Computed values

interstitial H at the coincidence interface of Si-terminated NiSi2(111) with Ti-terminated TiN(111), A = 0.88 nm² per solute, coincidence lattice of 7:12 surface meshes, azimuthal rotation 10.9°, TiN strained by -2.8% and -2.8% by GGA-PBEsol (remark: not checked against measurements; an idealized interface, with no sites tried inside the TiN) → segregation energy of the most favorable segregation site, with respect to an interstitial site in bulk NiSi₂ (negative for binding) -1.74 eV
interstitial H in the coincidence interface between Ta-terminated WC-type TaN(0001) and Si-terminated NiSi₂(111), A = 0.88 nm² per solute, coincidence lattice of 7:12 surface meshes, azimuthal rotation 10.9°, TaN strained by -1% and -1% by RPBE (remark: not checked against measurements; an idealized interface, with no sites tried inside the TaN) → segregation energy of the most favorable segregation site, with respect to an interstitial site in bulk NiSi₂ (negative for binding) -1.75 eV
interstitial H at the Σ5 (210)[001] STGB in CaF2-type NiSi₂, areal solute density 1/1.30 nm⁻² by RPBE (remark: not checked against measurements) → segregation energy of the most favorable segregation site, with respect to an interstitial site in bulk NiSi₂ (negative for binding) -1.22 eV